amorphous SiO2 with 4.1 Si-CH3 per nm², surface Si atom (bonded to 3 O, and to C of the adsorbate; 1.2 Å below the adsorbate-free surface's top heavy atom) beside reacted InMe3 (split into C2H6In (on O) and CH3 (on Si)), coverage 0.69 per nm²; HSE06 ΔSCF on r2SCAN+rVV10 geometries (remark: its lab check passed, but had no case like this; one small patch, and a learned potential made the glass; other products may be lower); Si 2p3/2 core-level binding energy (CLBE, from the surface's pre-adsorption vacuum level, aligned to one measured peak) 107.40 eV; Si 2p3/2 BE shift from the substrate signal -0.70 eV